DFT results

- NH₂NH* on Ru(10-15) bearing 2.4 pre-adsorbed N,N′-dimethylacetamidinate (Me-amd) ligands per nm², 1.69 nm² cell, Me-amd: N,N'-dimethylacetamidinate: optB88-vdW//rev-vdW-DF2 (remark: the same calculation in rev-vdW-DF2 missed its lab check on clean surfaces) formation energy relative to NH₃(g) and H₂(g) 0.86 eV
- P at the Si site with added H near the SiO₂/Si(001) interface, interface structure 3, 3.4 Å from interface 1 on the Si side: HISS (remark: one site in one model; not checked against measurements) passivation reaction energy referenced to molecular H₂ (EF at Si mid-gap, negative = exothermic) 0.60 eV
- LaAlO₃ with an amorphous structure, one Ne atom: transition-state theory on rev-vdW-DF2 on r2SCAN+rVV10 geometries (remark: not checked against measurements; a learned potential made the glass; uncertain by an order of magnitude or more; a real film may be far more permeable; in some cells the top is approximate, as no saddle converged) decadic logarithm of the gas permeability coefficient in mol/(m s Pa), low-concentration limit, 25 °C, median of 5 model cells -47.4, decadic logarithm of the gas permeability coefficient in mol/(m s Pa), low-concentration limit, 200 °C, median of 5 model cells -35.1, decadic logarithm of the gas permeability coefficient in mol/(m s Pa), low-concentration limit, 400 °C, median of 5 model cells -28.8
- reaction of HF₂⁻ with SiF₃-C₆H₅ in water that breaks the Si-C bond (cluster model of an as-made or post-plasma low-k film), 3 extra explicit H2O, [etchant] = 1 M, associative pathway: ωB97M-V/C-PCM//B3LYP-D4 (remark: this method missed its lab check; the change with temperature is unreliable) log10(k_Eyring/s⁻¹) per bond at 80 °C with 1 mol/L etchant -0.7